DFT results

| Crystal | Space group | Theory | G [GPa] | Young's modulus (Y) [GPa] | Poisson ratio (ν) | Crystal density [g/cm3] | Bulk modulus B [GPa] | Ranganathan–Ostoja-Starzewski anisotropy index |
|---|---|---|---|---|---|---|---|---|
| Zn5Al2 | P4/mbm | r2SCAN | 21.2 | 58.1 | 0.37 | 5.70 | 70.8 | 0.99 |
| La4Ga3Si | Pmm2 | r2SCAN | 31.6 | 79.0 | 0.25 | 5.97 | 53.1 | 0.47 |
| CuCoV4O12 | P1 | r²SCAN+U | 32.8 | 85.0 | 0.30 | 3.63 | 67.4 | 0.38 |
| LaO2 | P-1 | r2SCAN | 42.7 | 113 | 0.32 | 5.77 | 100 | 0.77 |
| Zn4Ga7Al | P-3m1 | r2SCAN | 23.7 | 63.6 | 0.34 | 6.41 | 65.6 | 1.6 |
| Sc4Pt7Si2 | Pbam | r2SCAN | 75.0 | 197 | 0.32 | 12.6 | 178 | 0.48 |
| Rh4Zn3Ga | I4/mmm | r2SCAN | 91.6 | 239 | 0.30 | 10.6 | 202 | 0.32 |
| ScNiB3 | Cmcm | r2SCAN | 173 | 409 | 0.18 | 4.94 | 213 | 0.12 |